Compound; Space group; Case; Theory; Remark; Change in rigid work of separation per Mn atom relative to the pure crystal [eV]; Maximum traction under rigid separation (estimated at the r2SCAN peak-traction opening) [GPa]; Peak traction change Δσ_max/σ_max,0 relative to the pure crystal (estimated at the r²SCAN peak opening) [%]
Al; Fm-3m, no. 225; brittle cleavage along a (111) sheet of Mn solutes occupying Al lattice sites, 3.63 Mn per nm² or 1 per 4 primitive cells of the plane, neutral cell, cut between atomic planes 2.30 Å apart; PBEsol on rescaled r2SCAN geometries; not checked against measurements; 0.41; 14.2; 16.8